Task: estimate the RPBE//rev-vdW-DF2 result for the reaction H2O* + O* → 2 OH* on Mo(110) (remark: a lower minimum lies just before the saddle).
Answer: energy barrier measured from the isolated adsorbed reactants 0.45 eV

Q: What does optB88-vdW//rev-vdW-DF2 give for the reaction cyclo[C(CHCH3)CHCHCHCH]* + O* → cyclo[C(CHCH2)CHCHCHCH]* + OH* on Rh(211) (remark: the same calculation in rev-vdW-DF2 missed its lab check)?
A: The energy barrier measured from the isolated adsorbed reactants is 1.24 eV.

Q: What does r2SCAN+rVV10//rev-vdW-DF2 give for the reaction Ru(acac)2* + O* → Ru(CH3C(O)CHC(CH2)O)(acac)* + OH* on Ru(10-11) (acac: acetylacetonate) (remark: the same calculation in rev-vdW-DF2 missed its lab check)?
A: The energy barrier measured from the isolated adsorbed reactants is 1.05 eV.

Q: What does r2SCAN+rVV10//rev-vdW-DF2 give for the reaction Ir(acac)3* + H* → Ir(acac)2* + Hacac* on Ir(211) (Hacac: acetylacetone (enol), acac: acetylacetonate) (remark: the same calculation in rev-vdW-DF2 missed its lab check; the path may rise further; only an estimate, as no saddle converged)?
A: The energy barrier measured from the isolated adsorbed reactants is 2.26 eV.